First-principles data

A neutral Ba vacancy (site 2 of 2) in Ba3Hf2MoO9 (P-3m1) (30-atom cell) was studied in r2SCAN+D3(BJ)-ATM, where its density of electronic states g(E) within roughly 0.4 eV on either side of the Fermi level equals 0.216 states/eV per atom, its spin polarization near the Fermi level equals 76.03 %, its total magnetization of the cell equals 1.998 μB and its maximum local spin moment equals 0.956 μB.
Within r2SCAN+SOC, the neutral Zr_V defect in cubic ordered Hf0.5Zr0.5V2 (F-43m, no. 216) (24-atom simulation cell) is found to have a density of electronic states g(E) within roughly 0.4 eV on either side of the Fermi level of 1.723 states/eV per atom.